Computed values

Within r²SCAN, the (611) facet of Pa₃P₄ in I-43d, no. 220 is found to have a surface energy γ of 1.51 J/m2. Within r²SCAN, the (11-2) facet of AlNdSrGeO₆ in C2/c, no. 15 is found to have a surface energy γ of 1.51 J/m2. Within r²SCAN, the (001) surface of Hf2GeSi3 in Amm2 is found to have a surface energy γ of 1.88 J/m2. Within r2SCAN+rVV10, the (331) facet of NbTl₃S₄ in Fdd2, no. 43 (remark: perhaps lowered by a distortion) is found to have a surface energy γ of 0.30 J/m2. The (0001) facet of Al₃SbTe₂ in P3m1, no. 156 was studied in r2SCAN+rVV10, where its surface energy γ equals 0.12 J/m2. The (010) surface of CdBe2S3 in Cmc21 was studied in r²SCAN, where its surface energy γ equals 0.53 J/m2. Within r²SCAN, the (10-11) facet of Tl₂C₃N₆ in R-3c, no. 167 is found to have a surface energy γ of 0.41 J/m2. Within r2SCAN+rVV10, the (001) facet of SnHg₂Se₄ in I-4, no. 82 is found to have a surface energy γ of 0.36 J/m2. Within r²SCAN, the (100) facet of silver bifluoride in P4/mbm, no. 127 is found to have a surface energy γ of 0.29 J/m2. The (100) surface of RbBa7Sc4Nb4O24 in P-43m was studied in GGA-PBEsol, where its surface energy γ equals 0.98 J/m2. Within r²SCAN, the (210) facet of AlCuSi₂N₄ in Pc, no. 7 (remark: may be polar) is found to have a surface energy γ of 2.29 J/m2. The (001) facet of CuLiSi₂B₁₂ in Pc, no. 7 was studied in r²SCAN (remark: may be polar), where its surface energy γ equals 2.44 J/m2.